Relaxed structures from a DFT study of these cases:
- an N vacancy with added 2 F near the interface of Si2N2O on Si(001)
- an N vacancy near the interface of Si2N2O on Si(001)

They can include metastable forms and reference structures, such as a clean host or a free molecule. Learned potentials proposed many of the starting structures, and made any amorphous part.

A periodic cell (F2H8N49O25Si161, charge +1), relaxed in r2SCAN:
245
Lattice="11.5491 0 0 0 11.5491 0 -0.0578 0.2343 28.0609" pbc="T T T"
O 7.331 7.478 0.107
N 11.322 0.224 0.177
N 3.497 3.334 0.371
Si 9.483 3.903 0.735
Si 6.528 11.482 0.672
Si 1.381 0.331 0.896
Si 5.099 3.704 0.925
Si 5.868 7.641 0.865
Si 1.367 7.773 0.913
Si 9.693 0.091 0.989
Si 10.48 7.799 0.983
Si 2.075 4.02 1.161
Si 1.902 9.808 2.039
Si 5.815 1.809 2.1
Si 9.623 5.867 2.078
Si 5.956 9.646 2.1
Si 5.579 5.713 2.181
Si 9.756 9.663 2.244
Si 9.524 2.052 2.256
Si 1.675 2.078 2.419
Si 1.927 5.984 2.368
Si 7.643 5.811 3.436
Si 3.9 9.753 3.377
Si 3.814 1.908 3.483
Si 7.623 1.978 3.589
Si 11.477 5.767 3.592
Si 7.787 9.607 3.56
Si 0.095 9.736 3.606
Si 11.361 2.03 3.742
Si 3.83 5.922 3.693
Si 3.844 3.871 4.866
Si 7.677 3.931 4.885
Si 7.689 7.694 4.904
Si -0.007 7.755 4.908
Si 3.875 7.891 4.91
Si 3.84 11.586 4.882
Si 7.706 11.567 4.901
Si 11.523 0.059 5.002
Si 11.485 3.938 5.041
Si 5.757 3.927 6.244
Si 5.771 11.596 6.25
Si 1.937 0.056 6.285
Si 1.938 3.882 6.262
Si 9.55 3.924 6.323
Si 9.614 7.735 6.283
Si 1.934 7.774 6.262
Si 5.779 7.793 6.29
Si 9.591 11.573 6.316
Si 1.94 1.981 7.637
Si 5.787 1.995 7.599
Si 9.604 1.972 7.636
Si 1.955 5.815 7.6
Si 5.752 5.834 7.626
Si 1.915 9.684 7.645
Si 9.601 5.827 7.675
Si 5.781 9.709 7.656
Si 9.593 9.658 7.671
Si -0.003 1.979 8.972
Si 3.869 2.005 8.974
Si 7.696 1.975 8.991
Si 0.026 5.786 8.966
Si 3.841 5.804 8.999
Si 7.668 5.825 9.014
Si -0.002 9.671 9.006
Si 3.848 9.697 9.007
Si 7.68 9.698 9.042
Si 3.862 0.109 10.347
Si 0.026 7.704 10.31
Si 3.853 7.738 10.319
Si 0.001 11.624 10.342
Si 7.691 0.09 10.394
Si 0.015 3.877 10.368
Si 3.847 3.886 10.393
Si 7.709 3.877 10.368
Si 7.676 7.75 10.358
Si 9.648 7.724 11.642
Si 1.934 0.145 11.694
Si 5.791 3.82 11.731
Si 9.643 3.904 11.741
Si 1.942 7.734 11.675
Si 5.748 7.695 11.698
Si 9.644 11.633 11.717
Si 1.914 3.875 11.777
Si 5.754 11.641 11.751
Si 1.932 9.724 12.925
Si 5.849 5.738 13.038
Si 9.676 9.647 12.968
Si 5.727 9.65 12.98
Si 9.641 1.985 13.127
Si 1.961 5.838 13.084
Si 9.646 5.861 13.071
Si 1.902 1.977 13.226
Si 5.746 1.97 13.229
Si 7.703 9.532 14.199
Si 3.783 9.621 14.317
Si 0.069 9.825 14.306
Si 3.948 5.625 14.371
Si 0.023 6.027 14.421
Si 7.745 1.925 14.52
Si 7.736 5.755 14.457
Si 11.498 2.089 14.603
Si 3.801 1.93 14.675
Si 3.958 7.608 15.516
Si 7.651 11.354 15.594
Si 7.686 7.738 15.714
Si 0.005 4.179 15.828
Si 0.123 8.04 15.761
Si 7.834 3.872 15.9
Si 3.823 11.373 15.898
Si 11.358 11.591 15.867
Si 3.829 3.926 16.064
Si 2.135 7.503 16.947
Si 9.628 8.247 16.912
Si 5.857 10.646 16.914
Si 5.713 8.116 17.009
Si 1.769 11.577 17.132
Si 5.909 3.652 17.225
Si 9.34 11.127 17.19
Si 9.746 4.404 17.309
Si 1.803 4.54 17.309
F 2.922 8.577 17.9
O 9.302 1.014 18.021
N 1.736 6.167 18.02
N 9.122 9.59 18.076
F 1.229 10.008 18.239
N 6.087 2.183 18.272
H 10.094 3.355 18.29
Si 9.767 6.574 18.425
O 5.355 7.241 18.386
O 1.447 3.536 18.549
N 1.979 0.856 18.579
N 6.305 4.683 18.623
Si 6.165 0.49 18.732
N 8.256 7.139 19.054
Si 5.522 5.985 19.418
Si 8.863 1.473 19.505
Si 1.735 2.306 19.526
Si 6.645 3.262 19.512
Si 8.282 8.824 19.486
Si 1.115 6.577 19.647
N 11.021 7.064 19.601
N 4.837 11.234 19.609
Si 3.328 0.426 19.712
N 7.511 0.479 19.877
H 7.927 6.647 19.88
O 6.8 9.399 19.909
Si 1.454 9.594 19.857
N 3.382 2.108 20.049
N 8.244 3.026 19.978
N 4.127 5.168 20.021
O 11.458 9.701 20.239
N 2.018 8.025 20.302
O 10.148 1.208 20.46
N 2.418 10.768 20.59
Si 4.142 3.462 20.726
Si 5.509 10.026 20.747
N 1.344 5.37 20.789
O 6.279 6.517 20.821
Si 10.768 8.317 20.786
O 5.731 3.148 20.866
N 0.802 2.553 21.004
N 9.144 8.68 20.99
Si 3.004 5.516 21.248
N 4.699 8.615 21.41
Si 7.502 0.334 21.594
Si 10.832 2.111 21.632
Si 8.411 3.275 21.702
O 10.02 3.53 21.815
Si 1.333 3.975 21.835
Si 3.045 8.182 21.785
N 3.053 3.942 21.91
N 6.024 11.152 21.983
H 7.658 4.439 22.143
Si 5.883 7.469 22.11
O 11.489 8.076 22.213
Si 2.4 10.855 22.29
N 8.726 10.97 22.328
N 8.035 1.766 22.491
N 3.035 6.643 22.504
Si 8.646 9.287 22.512
O 3.619 0.231 22.677
N 7.107 8.517 22.776
O 1.058 11.483 22.862
N 2.546 9.315 22.953
Si 5.133 0.363 23.21
N 10.732 1.454 23.245
Si 9.13 0.713 23.42
N 5.159 2.076 23.379
H 6.04 2.565 23.465
N 0.799 4.314 23.473
N 5.358 6.391 23.451
H 6.69 8.892 23.629
Si 11.067 8.056 23.78
Si 0.797 1.131 23.923
O 7.923 6.069 23.864
N 9.716 9.124 23.923
N 2.188 2.164 23.971
Si 3.751 6.006 23.99
N 10.493 6.497 24
Si 3.865 2.636 24.316
N 3.488 4.348 24.458
Si 11.291 5.113 24.478
Si 6.5 5.976 24.61
Si 2.166 9.376 24.629
Si 1.885 3.714 24.701
N 0.869 8.219 24.842
N 5.379 11.377 24.801
Si 9.165 5.92 24.85
H 1.738 10.705 24.945
N 8.501 11.559 24.906
N 9.85 4.338 25.038
H 5.191 10.428 25.097
O 6.542 4.475 25.228
Si 9.193 10.033 25.293
N 3.192 6.81 25.407
O 0.567 0.738 25.478
O 3.444 9.319 25.701
O 6.398 7.127 25.766
N 0.653 5.549 25.916
Si 1.5 6.998 25.892
N 4.118 2.092 25.975
Si 5.402 0.98 26.074
N 6.85 1.956 26.139
O 8.07 9.182 26.117
N 9.778 1.727 26.328
O 8.86 6.652 26.268
O 10.413 10.491 26.276
Si 8.24 0.976 26.374
N 1.625 3.258 26.356
Si 9.746 3.418 26.467
Si 10.969 0.477 26.557
Si 6.863 3.623 26.604
Si 7.666 7.702 26.61
Si 3.541 7.979 26.641
Si 2.934 2.441 27.158
Si 0.782 4.424 27.291
N 8.354 3.867 27.383
N 1.986 7.705 27.391
O 5.437 11.651 27.452
O 5.765 4.242 27.574
H 10.026 8.165 27.628
N 10.775 3.966 27.713
O 4.706 8.065 27.721
O 2.401 1.015 27.788
N 8.129 0.281 28.006

A periodic cell (F2H8N49O25Si161, net moment 1 μB), relaxed in r2SCAN:
245
Lattice="11.5491 0 0 0 11.5491 0 -0.0578 0.2343 28.0609" pbc="T T T"
O 7.396 7.465 0.114
N 11.316 0.233 0.181
N 3.498 3.364 0.364
Si 9.494 3.887 0.702
Si 6.535 11.46 0.667
Si 1.376 0.352 0.898
Si 5.109 3.704 0.911
Si 5.927 7.62 0.871
Si 1.378 7.792 0.892
Si 9.695 0.088 0.998
Si 10.488 7.806 0.979
Si 2.064 4.041 1.141
Si 1.897 9.823 2.032
Si 5.801 1.801 2.086
Si 9.627 5.859 2.054
Si 5.967 9.633 2.1
Si 9.514 2.056 2.25
Si 5.598 5.703 2.181
Si 9.757 9.661 2.25
Si 1.66 2.103 2.412
Si 1.92 6 2.353
Si 7.653 5.806 3.434
Si 3.893 9.755 3.365
Si 3.796 1.916 3.473
Si 7.608 1.981 3.579
Si 11.47 5.778 3.583
Si 7.787 9.613 3.568
Si 0.092 9.75 3.608
Si 11.348 2.046 3.74
Si 3.825 5.926 3.672
Si 3.815 0.042 4.869
Si 3.819 3.881 4.854
Si 7.66 3.932 4.885
Si 7.675 7.696 4.9
Si 11.524 7.766 4.902
Si 3.853 7.894 4.895
Si 7.687 11.577 4.902
Si 11.501 0.075 5.003
Si 11.462 3.954 5.041
Si 5.739 0.054 6.238
Si 5.728 3.936 6.232
Si 1.914 0.069 6.284
Si 1.914 3.896 6.261
Si 9.526 3.936 6.33
Si 9.595 7.748 6.281
Si 1.913 7.782 6.257
Si 5.752 7.8 6.274
Si 9.568 11.592 6.323
Si 1.905 1.995 7.638
Si 5.739 2.003 7.584
Si 1.919 5.83 7.603
Si 5.707 5.846 7.611
Si 1.881 9.693 7.643
Si 5.738 9.716 7.642
Si 9.565 1.989 7.651
Si 9.567 5.847 7.677
Si 9.56 9.67 7.669
Si 3.83 2.022 8.976
Si 7.631 1.99 8.984
Si 11.511 1.999 8.983
Si -0.012 5.807 8.974
Si 3.804 5.822 9
Si 7.616 5.848 8.995
Si 3.811 9.708 9.007
Si 7.633 9.707 9.025
Si 11.511 9.684 9.008
Si 3.816 0.123 10.347
Si 11.508 0.088 10.346
Si 7.624 3.905 10.343
Si -0.022 7.724 10.326
Si 3.803 7.753 10.328
Si 7.604 7.766 10.349
Si 7.624 0.093 10.376
Si 3.794 3.906 10.395
Si 11.519 3.901 10.381
Si 9.569 7.717 11.626
Si 1.892 0.169 11.701
Si 5.726 3.884 11.742
Si 9.55 3.899 11.695
Si 1.899 7.75 11.696
Si 5.688 7.736 11.721
Si 9.573 11.63 11.689
Si 5.702 0.111 11.759
Si 1.872 3.905 11.797
Si 9.571 9.643 12.939
Si 1.89 9.748 12.936
Si 9.531 5.833 13.029
Si 5.632 9.685 13.026
Si 9.562 1.986 13.08
Si 5.739 5.797 13.085
Si 1.904 5.864 13.125
Si 1.864 2.001 13.234
Si 5.716 2.017 13.198
Si 7.621 9.566 14.225
Si -0.026 9.787 14.234
Si 11.446 5.957 14.367
Si 3.695 9.713 14.406
Si 7.698 1.951 14.515
Si 11.393 2.062 14.548
Si 3.863 5.788 14.494
Si 7.65 5.774 14.462
Si 3.82 2.011 14.643
Si 11.482 7.96 15.622
Si 7.577 11.392 15.628
Si 3.761 7.768 15.722
Si 7.564 7.755 15.722
Si 11.501 4.136 15.811
Si 11.271 11.518 15.775
Si 7.807 3.896 15.912
Si 3.781 11.513 15.943
Si 3.815 3.986 16.067
F 1.8 2.039 16.562
Si 1.792 7.421 16.88
Si 9.53 8.236 16.867
Si 1.644 0.477 16.978
Si 5.78 10.694 16.963
Si 5.627 8.183 17.066
Si 5.888 3.647 17.237
Si 9.312 11.144 17.164
Si 9.739 4.433 17.322
Si 1.756 4.456 17.324
O 9.311 1.014 18.04
N 1.585 6.069 17.982
N 9.112 9.597 18.041
F 1.745 9.85 18.187
N 6.095 2.171 18.299
H 10.038 3.375 18.314
Si 9.835 6.628 18.434
O 5.36 7.289 18.442
O 1.469 3.469 18.611
N 6.284 4.684 18.629
N 1.168 0.716 18.678
Si 6.166 0.485 18.798
N 8.32 7.142 19.097
Si 5.466 5.98 19.411
Si 1.202 10.721 19.421
Si 8.865 1.493 19.515
Si 6.606 3.272 19.536
N 11.129 7.247 19.527
Si 8.362 8.83 19.479
Si 1.593 2.175 19.552
Si 1.151 6.561 19.631
N 4.956 11.227 19.821
N 7.543 0.474 19.914
N 3.304 2.049 19.946
N 4.037 5.183 19.929
H 7.962 6.64 19.904
O 6.887 9.369 19.944
N 8.204 3.028 20.029
O -0.022 9.932 20.047
N 2.407 7.509 20.347
Si 3.665 0.488 20.471
O 10.128 1.237 20.503
Si 4.03 3.543 20.602
N 2.37 10.917 20.596
Si 10.94 8.524 20.666
O 5.607 3.126 20.827
N 1.171 5.315 20.786
O 6.266 6.436 20.825
Si 5.65 9.948 20.847
N 9.299 8.789 20.935
N 0.802 2.485 21.083
Si 2.861 5.714 21.132
N 4.805 8.585 21.496
Si 7.583 0.318 21.623
Si 10.822 2.121 21.686
Si 8.399 3.266 21.741
Si 1.339 3.976 21.801
N 3.023 4.008 21.828
Si 3.133 8.091 21.773
O 10.003 3.534 21.873
Si 5.956 7.405 22.121
O 0.078 8.309 22.136
N 6.155 11.081 22.101
H 7.6 4.393 22.198
O 3.717 0.272 22.288
Si 2.358 10.79 22.262
N 8.821 10.97 22.346
N 8.06 1.751 22.542
Si 8.758 9.278 22.476
N 3.051 6.595 22.608
N 7.237 8.454 22.722
N 2.689 9.32 22.938
O 1.101 11.413 22.973
Si 5.19 0.341 23.2
N 10.767 1.435 23.289
N 5.201 2.031 23.397
H 6.063 2.556 23.35
Si 9.164 0.699 23.46
N 0.833 4.252 23.483
N 5.421 6.368 23.483
H 6.841 8.811 23.594
Si 11.178 8.081 23.697
O 7.976 6.057 23.867
N 10.586 6.507 23.894
N 9.794 9.107 23.916
Si 0.83 1.116 23.963
N 2.264 2.087 23.975
Si 3.804 5.953 23.999
Si 3.928 2.614 24.34
N 3.543 4.29 24.435
Si 11.357 5.12 24.452
Si 6.56 5.93 24.621
Si 2.284 9.352 24.614
Si 1.94 3.657 24.65
Si 9.257 5.964 24.8
N 0.972 8.213 24.787
N 5.182 11.355 24.792
N 8.497 11.517 24.915
N 9.902 4.368 25.011
H 1.914 10.69 24.989
H 5.023 10.398 25.087
O 6.575 4.413 25.197
Si 9.231 9.999 25.281
O 0.609 0.72 25.516
N 3.247 6.709 25.468
O 3.569 9.219 25.667
O 6.471 7.041 25.815
N 0.63 5.599 25.928
Si 1.55 6.995 25.881
N 4.147 2.099 26.01
Si 5.384 0.947 26.083
N 6.847 1.902 26.136
O 8.094 9.157 26.097
O 8.972 6.686 26.231
N 9.783 1.719 26.291
N 1.647 3.281 26.32
O 10.433 10.484 26.275
Si 8.251 0.946 26.373
Si 9.765 3.422 26.422
Si 10.977 0.473 26.561
Si 6.873 3.58 26.583
Si 7.735 7.672 26.615
Si 3.602 7.908 26.652
Si 2.939 2.468 27.158
N 8.368 3.852 27.343
Si 0.788 4.441 27.257
N 2.018 7.732 27.379
O 5.456 11.584 27.434
O 5.784 4.21 27.558
H 10.026 8.204 27.632
N 10.79 3.944 27.685
O 4.756 8.02 27.738
O 2.397 1.047 27.792
N 8.141 0.269 28.009

A periodic cell (F2H8N49O25Si161, net moment 1 μB), relaxed in r2SCAN:
245
Lattice="11.5491 0 0 0 11.5491 0 -0.0578 0.2343 28.0609" pbc="T T T"
O 7.376 7.49 0.105
N 11.323 0.229 0.18
N 3.507 3.329 0.373
Si 9.496 3.912 0.725
Si 6.544 11.485 0.689
Si 1.379 0.331 0.901
Si 5.107 3.699 0.927
Si 5.91 7.629 0.869
Si 1.365 7.767 0.91
Si 9.699 0.094 0.992
Si 10.479 7.804 0.988
Si 2.08 4.02 1.152
Si 1.893 9.805 2.036
Si 5.817 1.809 2.111
Si 9.621 5.869 2.078
Si 5.962 9.64 2.1
Si 5.59 5.708 2.186
Si 9.753 9.666 2.248
Si 9.521 2.06 2.251
Si 1.667 2.082 2.417
Si 1.918 5.979 2.367
Si 7.643 5.806 3.444
Si 3.891 9.748 3.366
Si 3.803 1.909 3.48
Si 7.622 1.983 3.594
Si 11.468 5.769 3.595
Si 7.783 9.608 3.567
Si 0.087 9.741 3.611
Si 11.351 2.036 3.742
Si 3.824 5.923 3.683
Si 3.821 3.874 4.858
Si 7.662 3.931 4.894
Si 7.671 7.695 4.906
Si 11.523 7.759 4.907
Si 3.852 7.891 4.901
Si 3.813 11.581 4.87
Si 7.688 11.569 4.903
Si 11.496 0.065 5.006
Si 11.462 3.941 5.046
Si 5.727 3.926 6.236
Si 5.737 11.588 6.234
Si 1.911 0.057 6.282
Si 1.915 3.885 6.261
Si 9.527 3.927 6.334
Si 9.593 7.74 6.283
Si 1.911 7.775 6.258
Si 5.749 7.792 6.28
Si 9.562 11.581 6.328
Si 1.901 1.981 7.634
Si 5.732 1.985 7.576
Si 1.921 5.819 7.597
Si 5.708 5.836 7.614
Si 1.878 9.684 7.643
Si 5.736 9.706 7.645
Si 9.555 1.98 7.655
Si 9.569 5.837 7.676
Si 9.556 9.659 7.674
Si 3.827 1.999 8.97
Si 7.614 1.975 8.981
Si 11.507 1.981 8.976
Si -0.008 5.791 8.966
Si 3.801 5.807 8.998
Si 7.621 5.836 8.995
Si 3.807 9.695 9.006
Si 7.628 9.696 9.031
Si 11.509 9.672 9.007
Si 3.812 0.106 10.348
Si 7.605 3.891 10.337
Si -0.021 7.706 10.314
Si 3.799 7.739 10.324
Si 11.504 11.623 10.345
Si 3.792 3.884 10.382
Si 11.515 3.883 10.368
Si 7.605 7.751 10.351
Si 7.62 11.634 10.379
Si 9.58 7.707 11.619
Si 1.887 0.145 11.702
Si 9.538 3.85 11.667
Si 5.709 3.891 11.747
Si 1.892 7.735 11.688
Si 5.683 7.72 11.716
Si 9.571 11.619 11.688
Si 5.699 0.103 11.757
Si 1.873 3.865 11.778
Si 9.593 9.636 12.936
Si 1.883 9.726 12.939
Si 9.475 5.786 12.967
Si 5.647 9.666 13.012
Si 9.595 1.964 13.093
Si 1.893 5.828 13.085
Si 5.685 5.802 13.114
Si 1.865 1.975 13.237
Si 5.721 2.02 13.182
Si 11.399 5.824 14.248
Si 7.639 9.532 14.208
Si -0.015 9.778 14.266
Si 7.625 5.758 14.448
Si 3.71 9.697 14.378
Si 7.708 1.934 14.49
Si 3.792 5.792 14.537
Si 3.817 2.003 14.626
Si 11.435 1.99 14.598
Si 11.359 7.816 15.45
Si 7.655 11.372 15.582
Si 7.535 7.728 15.726
Si 11.491 4.086 15.797
Si 3.676 7.805 15.775
Si 7.792 3.877 15.883
Si 3.857 11.522 15.865
Si 11.4 11.497 15.888
Si 3.782 3.942 16.08
Si 1.603 7.435 16.869
Si 9.513 8.168 16.874
Si 5.852 10.702 16.906
Si 1.85 0.457 16.979
Si 5.592 8.179 17.074
Si 5.883 3.66 17.226
Si 9.369 11.12 17.152
Si 1.74 4.446 17.299
Si 9.712 4.406 17.303
F 1.013 8.599 17.878
O 9.313 0.989 18.019
N 1.591 6.078 17.986
N 9.114 9.575 18.007
N 6.097 2.198 18.272
H 10.044 3.327 18.254
O 1.402 3.43 18.538
Si 9.781 6.576 18.479
O 5.317 7.275 18.452
F 2.831 9.749 18.464
N 6.313 4.698 18.613
Si 6.176 0.506 18.741
N 1.895 0.696 18.688
N 8.285 7.168 19.123
Si 5.511 5.976 19.426
Si 8.879 1.469 19.497
Si 1.722 2.215 19.537
Si 6.663 3.276 19.503
Si 8.336 8.871 19.466
N 11.045 7.04 19.649
N 4.893 11.248 19.634
Si 3.336 0.347 19.73
Si 1.127 6.512 19.662
Si 1.841 9.467 19.728
N 7.524 0.493 19.887
O 6.852 9.401 19.944
O 0.237 9.659 19.947
N 3.388 2.06 20.013
N 8.262 3.031 19.971
N 4.119 5.136 20.001
H 7.935 6.7 19.955
N 2.18 7.875 20.316
O 10.156 1.204 20.461
Si 4.145 3.422 20.69
Si 10.933 8.448 20.671
N 2.571 10.678 20.708
N 1.358 5.309 20.805
O 6.283 6.466 20.832
Si 5.54 10.027 20.763
O 5.74 3.138 20.852
N 9.32 8.885 20.894
N 0.831 2.495 21.033
Si 3.019 5.485 21.251
N 4.762 8.601 21.449
Si 7.505 0.358 21.603
Si 10.848 2.094 21.635
Si 8.438 3.288 21.69
O 10.049 3.523 21.811
Si 1.373 3.92 21.839
Si 3.113 8.127 21.828
N 3.09 3.897 21.905
N 6.042 11.148 22.011
H 7.692 4.46 22.121
Si 5.945 7.456 22.106
O 0.018 8.235 22.164
N 8.73 11.006 22.344
Si 8.741 9.321 22.45
Si 2.446 10.797 22.364
N 8.048 1.794 22.501
N 3.077 6.584 22.534
N 7.237 8.466 22.71
O 1.078 11.426 22.898
O 3.627 11.721 22.877
N 2.612 9.25 23.01
N 10.756 1.445 23.249
Si 5.173 0.324 23.267
Si 9.143 0.736 23.426
N 5.192 2.039 23.407
H 6.063 2.552 23.44
N 0.835 4.292 23.469
N 5.406 6.402 23.474
H 6.905 8.751 23.634
Si 11.129 8.089 23.727
Si 0.819 1.105 23.922
O 7.961 6.067 23.868
N 10.551 6.513 23.928
N 9.769 9.148 23.897
N 2.205 2.147 23.976
Si 3.799 5.979 24.006
Si 3.886 2.606 24.314
Si 11.334 5.123 24.444
N 3.523 4.321 24.468
Si 6.544 5.969 24.621
Si 1.913 3.696 24.698
Si 2.215 9.356 24.666
Si 9.228 5.959 24.819
N 0.893 8.219 24.85
N 5.478 11.352 24.855
N 8.532 11.576 24.913
N 9.888 4.368 25.022
H 1.795 10.69 24.977
O 6.563 4.467 25.228
H 5.281 10.406 25.154
Si 9.225 10.044 25.27
N 3.222 6.792 25.419
O 0.584 0.735 25.485
O 6.453 7.11 25.787
O 3.48 9.304 25.756
N 0.673 5.55 25.9
Si 1.523 6.992 25.886
N 4.127 2.064 25.982
Si 5.426 0.974 26.098
O 8.096 9.191 26.09
N 6.866 1.959 26.166
O 8.939 6.695 26.241
N 9.793 1.748 26.335
O 10.427 10.497 26.28
Si 8.26 0.983 26.378
N 1.642 3.253 26.355
Si 9.766 3.445 26.45
Si 10.979 0.486 26.556
Si 6.88 3.628 26.607
Si 7.721 7.712 26.607
Si 3.566 7.948 26.663
Si 2.945 2.431 27.159
Si 0.8 4.429 27.277
N 8.374 3.898 27.368
N 2.002 7.682 27.4
O 5.436 11.663 27.489
O 5.78 4.24 27.58
H 10.025 8.187 27.636
N 10.791 3.985 27.706
O 4.733 8.018 27.74
O 2.404 1.012 27.799
N 8.142 0.281 28.01

A periodic cell (F2H8N49O25Si161, net moment 1 μB), relaxed in r2SCAN:
245
Lattice="11.5491 0 0 0 11.5491 0 -0.0578 0.2343 28.0609" pbc="T T T"
O 7.319 7.484 0.114
N 11.324 0.211 0.178
N 3.5 3.324 0.368
Si 9.483 3.892 0.743
Si 6.524 11.477 0.672
Si 1.383 0.322 0.895
Si 5.098 3.696 0.928
Si 5.855 7.642 0.868
Si 1.368 7.766 0.911
Si 9.692 0.084 0.987
Si 10.481 7.794 0.981
Si 2.078 4.011 1.16
Si 1.905 9.803 2.035
Si 5.818 1.806 2.104
Si 9.624 5.863 2.077
Si 5.951 9.646 2.102
Si 5.575 5.712 2.18
Si 9.757 9.659 2.243
Si 9.526 2.045 2.26
Si 1.678 2.071 2.418
Si 1.929 5.977 2.365
Si 7.643 5.813 3.433
Si 3.899 9.757 3.379
Si 3.816 1.91 3.485
Si 7.626 1.979 3.592
Si 11.48 5.768 3.59
Si 7.788 9.609 3.559
Si 0.099 9.739 3.602
Si 11.366 2.03 3.742
Si 3.83 5.924 3.693
Si 3.844 0.041 4.885
Si 3.847 3.875 4.865
Si 7.682 3.936 4.883
Si 7.693 7.698 4.901
Si 0.001 7.76 4.901
Si 3.878 7.895 4.907
Si 7.71 11.569 4.903
Si 11.53 0.061 5.001
Si 11.492 3.941 5.038
Si 5.762 3.934 6.241
Si 1.942 0.064 6.288
Si 5.776 0.053 6.251
Si 1.944 3.89 6.262
Si 9.557 3.933 6.32
Si 9.624 7.746 6.274
Si 1.939 7.783 6.26
Si 5.782 7.802 6.284
Si 9.598 11.58 6.316
Si 1.948 1.991 7.638
Si 5.794 2.005 7.598
Si 9.614 1.982 7.634
Si 1.963 5.827 7.597
Si 5.757 5.846 7.618
Si 1.922 9.692 7.646
Si 9.616 5.842 7.664
Si 5.786 9.715 7.654
Si 9.604 9.665 7.667
Si 0.005 1.993 8.974
Si 3.877 2.018 8.975
Si 7.705 1.991 8.986
Si 0.037 5.802 8.964
Si 3.85 5.818 8.997
Si 7.681 5.849 8.992
Si 0.006 9.683 9.007
Si 3.856 9.708 9.008
Si 7.69 9.709 9.034
Si 0.013 0.088 10.343
Si 3.871 0.122 10.347
Si 7.728 3.911 10.341
Si 0.038 7.718 10.313
Si 3.861 7.75 10.322
Si 7.703 0.1 10.382
Si 0.03 3.894 10.367
Si 3.858 3.903 10.392
Si 7.688 7.762 10.35
Si 9.657 7.737 11.64
Si 5.772 0.116 11.74
Si 9.651 0.099 11.709
Si 1.946 0.164 11.698
Si 5.821 3.86 11.704
Si 9.649 3.927 11.725
Si 5.763 7.719 11.694
Si 1.954 7.751 11.684
Si 1.927 3.887 11.782
Si 1.945 9.744 12.933
Si 5.859 5.764 13.036
Si 5.738 9.676 12.974
Si 9.69 9.661 12.961
Si 9.657 2.011 13.102
Si 1.971 5.851 13.09
Si 9.66 5.874 13.07
Si 1.917 1.993 13.237
Si 5.781 2.018 13.183
Si 7.716 9.551 14.193
Si 3.804 9.665 14.323
Si 0.076 9.841 14.307
Si 3.961 5.66 14.38
Si 0.032 6.034 14.431
Si 7.766 1.941 14.497
Si 7.747 5.774 14.456
Si 3.863 1.971 14.632
Si 11.491 2.077 14.6
Si 3.955 7.649 15.524
Si 7.694 11.373 15.589
Si 7.693 7.758 15.714
Si 0.022 4.169 15.825
Si 0.138 8.055 15.759
Si 7.844 3.881 15.892
Si 3.891 11.463 15.851
Si 11.406 11.592 15.876
Si 3.838 3.94 16.053
Si 1.883 0.503 16.912
Si 9.643 8.267 16.908
Si 5.885 10.666 16.888
Si 2.137 7.55 16.968
Si 5.716 8.134 17.009
Si 5.914 3.657 17.218
Si 9.385 11.133 17.187
Si 9.759 4.416 17.299
Si 1.815 4.55 17.313
F 2.927 8.627 17.905
O 9.307 1.019 18.023
N 1.741 6.187 18.022
N 9.136 9.601 18.086
N 6.083 2.185 18.268
H 10.085 3.371 18.293
F 1.037 9.825 18.334
Si 9.774 6.589 18.416
O 5.356 7.24 18.38
N 1.938 0.816 18.599
O 1.481 3.54 18.558
N 6.308 4.683 18.622
Si 6.155 0.486 18.72
N 8.255 7.142 19.038
Si 5.515 5.982 19.411
Si 8.854 1.466 19.504
Si 1.734 2.285 19.521
Si 6.637 3.26 19.51
Si 8.284 8.824 19.485
Si 1.113 6.59 19.648
N 11.02 7.087 19.598
N 4.825 11.219 19.586
Si 3.295 0.386 19.684
N 7.499 0.475 19.873
H 7.922 6.645 19.859
O 6.798 9.392 19.912
Si 1.391 9.587 19.871
N 8.235 3.019 19.983
N 4.12 5.156 20.013
N 3.376 2.073 20.057
N 2 8.016 20.318
O 10.128 1.197 20.472
O 11.454 9.723 20.462
N 2.42 10.736 20.593
Si 4.127 3.44 20.715
Si 5.49 10.018 20.727
N 1.333 5.364 20.782
O 6.269 6.513 20.819
Si 10.757 8.295 20.827
O 5.721 3.143 20.863
N 0.789 2.548 21.001
N 9.124 8.647 21.003
Si 2.995 5.505 21.236
N 4.686 8.608 21.41
Si 7.486 0.323 21.587
Si 10.825 2.101 21.632
Si 8.4 3.262 21.705
O 10.007 3.519 21.828
Si 1.319 3.973 21.824
Si 3.025 8.169 21.775
N 3.041 3.93 21.9
N 6.005 11.142 21.972
Si 5.869 7.465 22.105
H 7.646 4.423 22.154
O 11.462 7.944 22.239
Si 2.385 10.832 22.284
N 8.704 10.955 22.33
N 8.021 1.752 22.494
N 3.034 6.628 22.499
Si 8.629 9.271 22.513
O 3.6 0.193 22.724
N 7.092 8.504 22.789
O 1.049 11.469 22.865
N 2.518 9.291 22.953
Si 5.123 0.34 23.209
N 10.722 1.441 23.248
Si 9.12 0.697 23.414
N 5.147 2.054 23.375
H 6.027 2.551 23.43
N 0.789 4.31 23.474
N 5.352 6.38 23.453
H 6.665 8.89 23.631
Si 11.052 8.023 23.798
Si 0.788 1.117 23.919
O 7.918 6.056 23.886
N 9.715 9.113 23.919
N 2.178 2.153 23.971
Si 3.744 5.993 23.98
N 10.471 6.478 24.06
Si 3.856 2.621 24.306
N 3.482 4.334 24.454
Si 11.279 5.09 24.492
Si 6.488 5.969 24.616
Si 2.148 9.356 24.624
Si 1.879 3.703 24.696
N 5.394 11.361 24.804
Si 9.147 5.887 24.886
N 0.857 8.196 24.855
N 8.501 11.543 24.909
H 1.709 10.677 24.955
N 9.841 4.306 25.055
H 5.179 10.418 25.103
O 6.536 4.468 25.239
Si 9.195 10.017 25.29
N 3.187 6.792 25.407
O 0.563 0.728 25.478
O 3.435 9.305 25.694
O 6.383 7.122 25.773
N 0.649 5.529 25.929
Si 1.496 6.977 25.896
N 4.116 2.078 25.97
Si 5.402 0.97 26.068
N 6.851 1.944 26.139
O 8.079 9.159 26.118
N 9.776 1.703 26.34
O 8.831 6.611 26.307
O 10.412 10.472 26.279
Si 8.237 0.957 26.373
N 1.624 3.242 26.355
Si 9.745 3.39 26.483
Si 10.97 0.458 26.557
Si 6.863 3.611 26.608
Si 7.653 7.688 26.618
Si 3.536 7.968 26.633
Si 2.935 2.43 27.153
Si 0.781 4.403 27.295
N 8.352 3.844 27.396
N 1.986 7.69 27.392
O 5.432 11.648 27.454
O 5.769 4.233 27.581
H 10.024 8.157 27.626
N 10.777 3.942 27.725
O 4.695 8.065 27.722
O 2.405 1.005 27.789
N 8.125 0.268 28.008
